trigonal Nb₅MoC₃N₃ (space group P3m1), +0.75% biaxial strain parallel to (0001) by r²SCAN → average volume per atom 10.9 Å³ per atom
tetragonal Fe₆GeSi (space group P4/mmm), +2% biaxial strain parallel to (001) by PBEsol → average volume per atom 11.3 Å³ per atom